DFT results

crystal  system  theory  remark  bond length N-H (q = +2) [Å]  harmonic-approximation N-H stretch wavenumber ν̃ at q = +2 [cm^-1]  anharmonic N-H stretch LVM frequency, charge state +2 [cm^-1]  harmonic N-D stretch wavenumber at charge state +2 [cm^-1]  anharmonic ν(N-D), q = +2 [cm^-1]
an N vacancy with added 2 H near the interface of Si3N4 on the polar faces of GaN  5.1 Å into the amorphous Si3N4 from interface 1, the Ga face, (0001), of GaN against Si3N4  r2SCAN  one site in one model; the passivant doesn't stay bonded at the defect; this method missed its lab check  1.035  3205  3012  2342  2239